monoclinic TaPtGe (P2₁/m) by HSE06 → theoretical energy band gap 0.0 eV
monoclinic PbSn₂ZnSe₄ (Cm) by r2SCAN → formation energy per atom -0.5 eV per atom
Sc2S (P63/mmc), on the lattice of Sc2Se by r2SCAN → phonon-limited basal-plane resistivity at 300 K 79.60 micro-ohm cm, phonon-induced electrical resistivity in the c direction at 300 K 85.09 micro-ohm cm, electron-phonon mass enhancement parameter λ 0.688, electron mean free path λ (300 K) 1.789 nm
WVMo2S8 (P-6m2) by r2SCAN+D3(BJ) → average volume per atom 18 Å³/atom